| Formula | System | Method | Remark | Back-bond strength as mean ICOHP before modification, Ge–Ge bonds that stay intact at surface Ge bonding to 1 added H [eV] | ICOHP_avg,after of retained Ge–Ge back bonds for surface Ge coordinated by 1 added H [eV] |
|---|---|---|---|---|---|
| Ge(100)-p(2×2) + 9.4 H/nm², adsorbed on the bare buckled-dimer surface | 1.28 nm² cell | r2SCAN+rVV10 | a rebuilt layer, which a real surface needn't reach; from a provisional projection | -4.86 | -5.08 |